Computed values

Calculations on Nd₂B₆O₁₀(OH)₄·H₂O (space group C2/c) with r2SCAN+rVV10 shifted to the HSE06 gap (remark: 4f levels left out) yield a direct optical absorption onset E_onset at 1 μm⁻¹ of 7.48 eV, a calculated excess of the optical onset over the energy gap of 0.16 eV, a direct optical absorption onset E_onset at 10 μm⁻¹ of 8.09 eV, an α_direct at λ = 589 nm of 0.00 per μm and a photovoltaic efficiency limit of a 0.5 μm film from direct optical transitions of 0.0 %.
Calculations on Sc2SnAs (space group Cmcm) with r2SCAN meta-GGA yield a real part of the dielectric function at 633 nm of 9.4 and an imaginary part of the relative permittivity at 633 nm of 16.